DFT results

a free-standing (110) film of 6 cation layers cut from tetragonal (P42/nmc) HfO2, indexed on a 3.6 × 3.6 × 5.2 Å cell, with 1 × (O replaced by NH) on each face per 26 Å² cell
functional: one-shot HSE06 on r2SCAN+rVV10 orbitals and geometries
remark: not checked against measurements
bulk energy difference ΔE, parent phase minus monoclinic (P21/c) phase: 155.5 meV per cation

isolated slab with 8 metal-atom layers built from bulk non-polar Pbcn ZrO₂ in the (111) orientation, orientation given in the axes of a 5.0 × 5.6 × 5.2 Å cell, both faces clean
functional: LDA on r2SCAN+rVV10 geometries
remark: not checked against measurements
bulk energy difference ΔE, parent phase minus monoclinic (P21/c) phase: 198.1 meV per cation

freestanding (011)-oriented Hf₀.₅Zr₀.₅O₂ thin film 8 cation layers thick, cut from the ferroelectric orthorhombic Pca2_1 phase, P_s along c, interleaved Hf and Zr atomic layers, double-sided HF adsorption, 1 per side per 37 Å² cell
functional: PBEsol on r2SCAN+rVV10 geometries
remark: not checked against measurements
bulk energy difference ΔE, parent phase minus monoclinic (P21/c) phase: 55.2 meV per cation